First-principles data

GaAl3P2As2 (space group I4/mmm, No. 139) / WC (remark: doubtful: it includes the strain energy of another functional's geometry) / mixing enthalpy with respect to P4/mmm Al2PAs and P4/mmm Ga2PAs 11.92 meV atom⁻¹
chalcopyrite GaCuSe2, Au_Cu, 1 in every 10 substituted / PET-MAD-S 1.6+D3(BJ) (machine-learned potential) / energy of substitution 0.9 eV
BaIrGa2 (space group P63/mmc) / PBEsol / density of states within about 0.2 eV of the Fermi energy 0.807 states/eV per atom / Hill shear modulus 27.77 GPa / isotropic Young's modulus in the Voigt–Reuss–Hill (VRH) scheme 73.94 GPa / elastic constant C11 131.6 GPa / elastic constant C12 85.91 GPa / elastic constant C13 37.52 GPa
InGeGaTe3(11-20) surface (space group P3m1, No. 156), film thickness 4.2 Å / r²SCAN / theoretical energy gap 0.8 eV
Nb3Ru (space group Pm-3n), neutral Nb vacancy, 32-atom cell / r²SCAN+SOC / density of states within about 0.4 eV of the Fermi energy 0.789 states/eV per atom
CrAgO3F (space group C2/m, No. 12), two-dimensional crystal, layer number N = 1 / r²SCAN+D3(BJ) / CBM depth below vacuum 5.3 eV
PbLu2Cl2 (space group R-3m, No. 166), two-dimensional crystal, layer number N = 1 / vdW-DF-cx (remark: doubtful: it includes the strain energy of another functional's geometry) / formation enthalpy -1.4 eV/atom
Zn2CdSTeSe (space group Cm, No. 8) / PET-MAD-S 1.6 (machine-learned potential) / compression modulus 54 GPa